Calculated properties

H transfer from adsorbed CH2CHC to the Mo/Si-terminated tetragonal MoSi2(110) surface to give CHCHC* and H* / r2SCAN+rVV10//rev-vdW-DF2 (remark: not checked against measurements) / reaction energy (each species adsorbed separately): 0.05 eV
CH2NH(a) → CHNH(a) + H(a) on the Ru(0001) facet / RPBE//rev-vdW-DF2 (remark: not checked against measurements) / reaction energy (each species adsorbed separately): -0.40 eV
amorphous WO3 with 4.1 OH/nm² (model of the native oxide on W), reaction Ru(EtCp)(NC4H4) → RuC11H13N(H)* (in which the surface's O-H bond parts, with what it took from the surface in brackets; Ru(EtCp)(NC4H4) = (ethylcyclopentadienyl)(pyrrolyl)ruthenium), 1.46 nm² periodic slab model / r2SCAN+rVV10 (remark: not checked against measurements; one patch of a glass that a learned potential made) / reaction energy (from the separated reactants to the adsorbed products): -1.55 eV
H-covered Si(110) surface, apart from the reacting sites, reaction GeCl2(g) → GeCl2* (addition to dangling bonds; the Ge atom bridges the two sites) at two bonded surface atoms (bare Si and bare Si), 1.25 nm² simulation cell / r2SCAN+rVV10 (remark: not checked against measurements) / reaction energy (from the separated reactants to the product): -1.55 eV
Nb(110) with a terrace F density of 0.8 per nm², etch step *Nb + *F → NbF(g) (the Nb is an adatom, and takes F from the terrace), in-plane supercell area: 1.23 nm2 / RPBE//r2SCAN+rVV10 (remark: not checked against measurements; the open-shell product is less sure) / reaction energy (to the separated products): 4.41 eV / desorption energy of the gaseous product (from its lowest adsorbed form found): 4.36 eV
CH3N(CH3)CHC(CH2)O_ad → CH3N(CH2)CHC(CH2)O_ad + H_ad on δ-Ni2Si (100) (Ni-terminated, axes b < a < c) / rev-vdW-DF2 (remark: not checked against measurements) / reaction energy (each species adsorbed separately): 0.37 eV
H-covered 4H-SiC(0001) with bilayer steps, apart from the reacting sites, reaction C2H5* → H* + C2H4(g) (β-hydride elimination; the group's β H atom goes to the C atom that bore the alkyl) at two neighbouring atoms of a step's edge (C-C2H5 and C-H), 2.62 nm² simulation cell / ωB97M-V//r2SCAN+rVV10 with a CCSD(T) cluster correction (remark: not checked against measurements) / reaction energy (to the separated products): 0.51 eV / reaction energy (to the adsorbed products, before desorption): 0.23 eV / desorption energy of the gaseous product: 0.28 eV
the reaction Si2H6* + I* → SiH3SiH2* + HI* on Si-terminated TiSi(210) (axes b < c < a) / r2SCAN+rVV10//rev-vdW-DF2 (remark: not checked against measurements; an adsorbate has partly split) / reaction energy (each species adsorbed separately): 0.84 eV
surface reaction Al(CH3)3* + TiF4* → Al(CH3)3F* + TiF3* on the Al-terminated γ-TiAl(110) surface / optB88-vdW//rev-vdW-DF2 (remark: this method puts whole depositions too far uphill) / reaction energy (each species adsorbed separately): 0.61 eV
cyclo[C(CHCH3)CHCHCHCH]* + O* → cyclo[C(CHCH2)CHCHCHCH]* + OH* on Mo(110) / optB88-vdW//rev-vdW-DF2 (remark: not checked against measurements) / reaction energy (each species adsorbed separately): 0.38 eV
SiI3CH3* dissociation into SiI2CH3* and I* on the Si-terminated C49-TiSi2(021) surface (a < c < b) / RPBE//rev-vdW-DF2 (remark: not checked against measurements) / reaction energy (each species adsorbed separately): -1.05 eV
Nb(CH3)Cl(a) → NbCl(a) + CH3(a) at the Si-terminated NbSi2(10-12) surface / optB88-vdW//rev-vdW-DF2 (remark: this method puts whole depositions too far uphill) / reaction energy (each species adsorbed separately): -0.57 eV